detachment of acac from SiH in SiHOC(CH$_{3}$)(CHC(CH$_{3}$)(O))* on Ru(10$\bar{1}$1), with both fragments remaining adsorbed, acac: acetylacetonate / harmonic transition-state theory on rev-vdW-DF2 (remark: this method missed its lab check on barriers) / log10 of the forward rate constant in s⁻¹ at 200 °C 7.7 / log10 of the forward rate constant in s⁻¹ at 300 °C 8.6 / log10 of the forward rate constant in s⁻¹ at 400 °C 9.1
cubic Mo$_{3}$Si (trimolybdenum silicide) (space group No. 223), vacancy-assisted Fe migration, occupying the Mo lattice site, associated with a missing Mo atom / PBEsol on r2SCAN geometries / local magnetic moment on Fe in the most stable configuration 0.77 Bohr magnetons
Rh-substituting Ag at the [001] symmetric tilt Σ5 (310) grain boundary in CsCl-type RhAl, replacing the most tightly squeezed rhodium atom, one solute atom for every 0.84 nm² / DFT-r2SCAN (remark: not checked against measurements) / impurity segregation energy with respect to a substitutional lattice site in bulk RhAl (negative if bound) -0.32 eV
fluorinated m-HfO$_{2}$(001) with 7.6 bridging F/nm², surface Hf atom (bonded to 4 O and 2 F, and to Br of the adsorbate; 1.1 Å below the adsorbate-free surface's top heavy atom) beside intact adsorbed HBr, adsorbed at an areal density of 0.95/nm² / PBEsol ΔSCF on r2SCAN+rVV10 geometries (remark: its lab check passed, but had no case like this; one of several forms of this termination; the surface is metastable, as it has a lower form; its calibration, in a metal, may not carry over; at best metastable, as a reacted form is lower; less sure for a transition metal in a compound) / binding energy E$_{b}$ of the hafnium 4f7/2 level with respect to the vacuum level of the surface without adsorbates (calibrated to one measured line) 22.34 eV
S substituting for Ir at the IrAl(110)/Ta-terminated WC-type TaN(0001) coincidence interface, solute coverage 1 atom per 1.14 nm², 9:16 coincidence cell, 5.9° rotation, TaN strained -0.4% and -4.2% / DFT-r2SCAN (remark: not checked against measurements; an idealized interface, with no sites tried inside the TaN) / ΔE$_{seg}$ for the lowest-energy segregation site, bulk IrAl substitutional reference (negative = attractive) -2.01 eV
gallium zinc oxide (amorphous, 1 Ga per 2 Zn), random O atom, without defects / r2SCAN with half a core hole (remark: such values missed their lab check; a learned potential made the glass) / 1σ of the O K-edge XANES centroid (N = 56 sites) 0.22 eV / spectral centroid E$_{c}$ of the O K-edge absorption over 528–548 eV at 1 eV broadening, calibrated using the measured ZnO peak and averaged over the 12 sites with 2 Ga + 1 Zn coordination 539.16 eV / spectral centroid E$_{c}$ of the O K-edge absorption over 528–548 eV at 1 eV broadening, calibrated using the measured ZnO peak and averaged over the 5 sites with 2 Ga + 2 Zn coordination 539.09 eV / spectral centroid E$_{c}$ of the O K-edge absorption over 528–548 eV at 1 eV broadening, calibrated using the measured ZnO peak and averaged over the 11 sites with 1 Ga + 2 Zn coordination 538.99 eV / spectral centroid E$_{c}$ of the O K-edge absorption over 528–548 eV at 1 eV broadening, calibrated using the measured ZnO peak and averaged over the 18 sites with 1 Ga + 3 Zn coordination 539.01 eV / 6-site mean of the normalised first moment M$_{1}$/M$_{0}$ of the O K-edge XAS for absorbers bonded to 4 Zn (528–548 eV integration window, 1 eV broadening, calibrated against the measured ZnO peak) 538.89 eV
reactant complex of the gas-phase abstraction Cu(dmap)2 + OH → Cu(CH3N(CH2)CH2CH(CH3)O)(dmap) + H2O, singlet; dmap: 1-dimethylamino-2-propoxide / PBE0-D3(BJ)//ωB97X-D3(BJ) (remark: not checked against measurements) / ΔH(298 K) relative to separated reactants -93.3 kJ mol⁻¹
adsorbed CH$_{3}$CH(CH$_{3}$)NCHCNC(CH$_{3}$)CH$_{3}$ on Co/Si-terminated CoSi$_{2}$(110) / rev-vdW-DF2 / net charge of the adsorbed species by Bader analysis -1.69 e / ΔΦ upon adsorption (1 adsorbate per 1.62 nm²) -0.87 eV / highest harmonic vibrational frequency of the adsorbate 3060 cm-1
Mo (space group Im-3m), ordered alloy with Mn on 1 of 16 Mo sites, neutral Mo15Mn cell of symmetry Pm-3m, in tension along [100], other stresses relaxed / DFT-r2SCAN / elastic strain energy per atom under a tensile strain of 13.4% 222.6 meV per atom / elastic strain energy per atom under a tensile strain of 15% 263.4 meV per atom / elastic strain energy per atom under a tensile strain of 17.5% 321.9 meV per atom
Br-Si(100)(2×1) with one Si-Br bond on each dimer atom, one impact of a neutral 50 eV Ar atom, incident at 30° from the normal, on a line that passes 1.79 Å from Br 2.1 Å above the top and 1.40 Å from Si at the top, slab at 0 K / PBEsol on r2SCAN geometries (remark: not checked against measurements; one trajectory, not a mean) / energy of the relaxed post-impact slab and all outgoing species at rest, relative to the initial slab plus the isolated projectile 3.72 eV
wurtzite GaN (space group P63mc), Ca on Ga's site next to S on N's site, net spin 1 μB at charge +1 and 0 μB at charge 0 / DFT-HSE06 (remark: such values missed their lab check) / emission FWHM at 0 K for electron capture in charge state +1 0.41 eV
indium gallium oxide (amorphous, 1 In per 5 Ga), O atom (neighbours Ga at 1.88 Å (which has 3 O), Ga at 1.92 Å (5 O), Ga at 1.93 Å (5 O); 2.91 Å from the defect) at an O vacancy with one H 2.8 Å away (charge -1; as H on metal; the missing O was bonded to 3 Ga; the metals nearest to the vacant site are Ga at 1.5 Å, Ga at 1.7 Å, Ga at 2.2 Å, Ga at 3.2 Å and Ga at 3.3 Å) / LAK ΔSCF on r2SCAN geometries (remark: not checked against measurements; a learned potential made the glass; metals trap two of the electrons, and in HSE06 such forms are almost never as stable as charge +1; without the cell's charged background, about 0.2 eV higher per unit of positive charge) / XPS chemical shift ΔE$_{b}$ of the O 1s level relative to its mean in the defect-free film -0.68 eV
SiH$_{2}$Cl$_{2}$ on Pt(111) precovered with 0.25 ML O in fcc sites, (2×2) cell, 0.94 intact molecules per nm² / r2SCAN+rVV10 (remark: at best metastable, as a reacted form is lower in r2SCAN+rVV10) / shortest bond from adsorbate H to surface Pt 1.80 Å / largest-magnitude change in Si-H bond length on adsorption (signed) 0.071 Å / largest-magnitude change in Si-Cl bond length on adsorption (signed) -0.015 Å
cubic AlSb (aluminum antimonide) (space group No. 216), substitutional Mn on the Al site (Mn$_{Al}$), charge state -1, 5 unpaired electrons, free-carrier scattering neglected, defect concentration 1 × 10²⁰ cm⁻³ / r2SCAN + T-matrix and Boltzmann transport (remark: this method missed its lab check on dopants that give free carriers; the defect's scattering is probably a little low; leaves out scattering by the defect's spin or reorientation) / κ$_{lat}$(200 K) 43.8 W m⁻¹ K⁻¹ / κ$_{lat}$(400 K) 25.0 W m⁻¹ K⁻¹ / κ$_{lat}$(600 K) 17.3 W m⁻¹ K⁻¹
YF$_{3}$(010) plus one YF$_{3}$ unit, reaction Y(acac)3* → Y(acac)3(g) at the added Y atom (originally bonded to 6 F), 1.66 nm² supercell / RPBE//r2SCAN+rVV10 (remark: not checked against measurements) / E$_{des}$ of the etch product -1.17 eV
the reaction Co(CH3C(O)CHC(CH2)O)(acac)2* → Co(acac)2* + CH3C(O)CHC(CH2)O* on Co(0001), acac: acetylacetonate / r2SCAN+rVV10//rev-vdW-DF2 (remark: the same calculation in rev-vdW-DF2 missed its lab check; its magnetic state may differ from rev-vdW-DF2's; close to its periodic image, so may depend on the cell's size; only an estimate, as no saddle converged) / E$_{a}$ from the adsorbed reactant 1.75 eV
clean GaP(110) surface, etch step *PH2 + *PH → *P + PH3(g) (PH3 forming from PH2 and a neighbouring PH; once the site has reacted with 3 HF), cell area 1.25 nm² / transition-state theory on HSE06-D3(BJ)//r2SCAN+rVV10 (remark: not checked against measurements; the initial surface may have a lower form; the products lie above the transition state) / log10(k/s⁻¹) for barrier crossing at 25 °C 0.3 / log10(k/s⁻¹) for barrier crossing at 250 °C 5.8 / log10(k/s⁻¹) for barrier crossing at 600 °C 8.8
near-interface F-decorated C_Si defect in the polar-face SiO$_{2}$/4H-SiC stack, 4H-SiC(0001) Si-face/SiO$_{2}$, interface no. 1, 0.8 Å on the semiconductor side / DFT-HSE06 (remark: one site in one model; includes a wider rearrangement of the stack; its depth differs with its charge; not checked against measurements) / energy required to remove the F atom to a free neutral atom at fixed defect charge +1 6.25 eV
tetragonal MgZnSe$_{2}$ (space group No. 115), substitutional In on the Zn site (In$_{Zn}$), chemically ordered alloy / DD-RSH-CAM (remark: a lower state may be missing; a charge may not be stable; this method missed its lab check on levels) / zero-phonon transition energy for hole capture by the q = 0 defect 3.40 eV / lattice relaxation energy for hole capture by the 0 charge state 0.54 eV / average phonon energy for hole capture in charge state 0 25 meV / lower-bound Huang-Rhys factor for capture of a hole by the defect with charge 0 22.1 / classical energy barrier for hole capture by multiphonon emission at charge 0 3.76 eV / peak emission energy E$_{em}$ for hole capture at charge 0 (if radiative) 2.86 eV
near-interfacial V_O in an amorphous HfO$_{2}$/SiO$_{2}$ bilayer, both layers amorphous, 2.9 Å into the amorphous HfO2 from interface 2, total charge +1, reaction: H in the O vacancy → the vacancy + H on a nearby anion / HISS (remark: one path at one site in one model; not checked against measurements) / energy barrier from the initial state to the transition state 3.50 eV
beta-Ga2O3 (space group C2/m), Ca on Ga's site next to Hf on Ga's site, charge 0, on the Ga site with 6 O at 1.94 to 2.07 Å, atom: Ca with 6 O at 2.16 to 2.35 Å, part of the defect / HSE06 ΔSCF on r2SCAN geometries (remark: such values missed their lab check, which had only other elements) / Ca 2p core-level binding energy shift relative to substitutional Ca on the Ga site in charge state -1 0.50 eV
amorphous In-Ga-Zn-O (In:Ga:Zn = 2:1:3), O atom (bonded to 1 In and 3 Zn at 2.03 to 2.21 Å), quenched sample no. 5, free of defects / LAK on r2SCAN geometries (remark: such values missed their lab check; a learned potential made the glass) / ¹⁷O quadrupole coupling C_Q (eQV_zz/h) -2.89 MHz
amorphous In-Ga-Zn oxide (In:Ga:Zn = 2:1:2), In atom (bonded to 6 O; 3.98 Å from the defect) at an O vacancy (charge +2; the missing O was bonded to 2 In, 1 Ga and 1 Zn; nearest metals Ga at 1.6 Å, Zn at 2.1 Å, In at 2.6 Å, In at 2.8 Å and Zn at 3.4 Å) / DFT-r2SCAN (remark: not checked against measurements; a learned potential made the glass; without the cell's charged background, about 0.2 eV higher per unit of positive charge; with the core hole its sign may differ) / initial-state In 1s core-level shift (CLS) from the mean In binding energy in the defect-free film -0.09 eV / initial-state chemical shift of the In 1s XPS binding energy from the same atom's defect-free value 0.13 eV
CH$_{3}$CH$_{2}$CH$_{2}$(ads) → CH$_{3}$CHCH$_{2}$(ads) + H(ads) on tetragonal MoSi$_{2}$(110) (Mo/Si termination) / r2SCAN+rVV10//rev-vdW-DF2 (remark: the same calculation in rev-vdW-DF2 missed its lab check) / E$_{a}$ from the adsorbed reactant 1.10 eV
the gas-phase ligand exchange W(CH3)6 + SiH2Cl2 → W(CH3)5Cl + SiH2ClCH3 / transition-state theory with Eckart tunneling on PW6B95-D3(BJ)//ωB97X-D3(BJ) (remark: not checked against measurements) / log10 k$_{HPL}$ at 100 °C (k in cm³/molecule/s) -34.0 / log10 k$_{HPL}$ at 200 °C (k in cm³/molecule/s) -30.3 / log10 k$_{HPL}$ at 300 °C (k in cm³/molecule/s) -27.8 / log10 k$_{HPL}$ at 400 °C (k in cm³/molecule/s) -26.0
amorphous In-Ga-Zn oxide (In:Ga:Zn = 1:1:4), O atom (of a hydroxyl; neighbours Ga at 1.92 Å (which has 5 O), Zn at 2.00 Å (4 O), In at 2.35 Å (6 O); H at 1.008 Å; 1.01 Å from the defect) at interstitial H (charge +1; as a hydroxyl; nearest metals Zn at 2.4 Å, Ga at 2.4 Å, Zn at 2.6 Å, In at 2.7 Å and Ga at 2.8 Å), 1 eV broadening, energy scale calibrated to ZnO's measured peak / r2SCAN with half a core hole (remark: not checked against measurements; a learned potential made the glass; includes a lasting rearrangement of the glass) / O K-edge XAS peak cross-section (1st of 3 peaks) 0.88 Mb / O K-edge absorption cross section at the 2nd of 3 peaks 1.98 Mb / O K-edge XANES peak cross-section (peak 3 of 3) 0.49 Mb
cubic Y2O3 (space group Ia-3), Bi on Y's site, charge -3, spin 1/2, on the Y site with 6 O at a mean 2.28 Å, about C1 symmetry, nucleus: Y with 6 O at 2.13 to 2.48 Å, 3.28 Å from the atom with the most spin / PBEsol on HSE06 geometries (remark: this charge is never the stable one) / N↑ − N↓ in the atom's Voronoi cell 0.087 electrons
indium zinc oxide (amorphous, 5 In per 1 Zn), O atom (bonded to 3 In at 2.05 to 2.11 Å), quenched sample no. 7, free of defects / LAK on r2SCAN geometries (remark: such values missed their lab check; a learned potential made the glass) / ¹⁷O quadrupole coupling C_Q (eQV_zz/h) 5.08 MHz
capacitor stack at 0 V (film: wurtzite Zn$_{0.67}$Mg$_{0.33}$O (0001), both electrodes: Ti (0001)), 8 cation planes thick, ordered alloy with zigzag chains of the rarer cation, hcp Ti strained to fit the film, single domain, at the interface that the polarization points toward / r2SCAN+rVV10 (remark: not checked against measurements; an electrode reconstructed; an interface reacted) / vertical distance between the outermost film cations and the electrode's surface plane 2.50 Å / rumpling of the electrode's first atomic plane 1.44 Å / Bader charge summed over the near half of the electrode, per interface area 18.24 e/nm² / average Bader charge per O atom in the film's outermost O layer -1.46 e / largest outward offset of the film's O from its terminal cation layer 2.88 Å
amorphous In-Ga-Zn oxide (In:Ga:Zn = 2:3:1), O atom (neighbours Ga at 1.89 Å (which has 5 O), Zn at 2.12 Å (5 O), In at 2.24 Å (6 O), In at 2.33 Å (6 O)), defect-free, quenched sample 3 / DFT-r2SCAN (remark: not checked against measurements; a learned potential made the glass) / initial-state O 1s core-level shift (CLS) from the mean O binding energy in the defect-free film -0.55 eV
NH$_{2}$/NH-terminated β-Si$_{3}$N$_{4}$(0001) (6.0 NH$_{2}$ nm⁻², 6.0 NH nm⁻²), reaction N-H* + Co(iPr-amd)2 → N-Co(iPr-amd)* + HiPr-amd (first ligand exchange; iPr-amd = N,N'-diisopropylacetamidinato), 1.50 nm² supercell / HSE06-D3(BJ)//r2SCAN+rVV10 (remark: r2SCAN+rVV10 missed its lab check on barriers; a higher saddle may lie on the way) / barrier height referenced to the adsorbed state 0.56 eV / reverse barrier from the adsorbed products 0.15 eV / overall barrier height, largest energy difference between any state and a later, higher one, counting desorption 1.39 eV
monoclinic zirconia (space group No. 14), C–Sr defect pair (C$_{O}$–Sr$_{Zr}$), defect charge -2, O site with CN = 4, host d(O–Zr) = 2.15–2.27 Å / DFT-r2SCAN / Bader charge of one O atom 3.0 Å from the defect center -1.29 e / partial charge q from Bader analysis of one O atom 3.1 Å away from the defect center, the lower in signed value of 2 types there -1.36 e / Bader charge of one O atom 3.1 Å from the defect center (higher value of the 2 types at that distance) -1.30 e / average Bader charge of 2 O atoms 3.3 Å from the defect center (lower-valued of 2 types at that distance) -1.34 e / Bader charge of one O atom 3.3 Å from the defect center (higher value of the 2 types at that distance) -1.28 e / Bader charge of one O atom 3.5 Å from the defect center -1.34 e